Computed values

| crystal | space group | measured | theory | length of lattice vector a [Å] |
|---|---|---|---|---|
| magnetite (Fe3O4) | Fd-3m | a = 8.396 Å (spinel, coexisting with wustite, quenched from 1000 C) | LAK | 8.451 |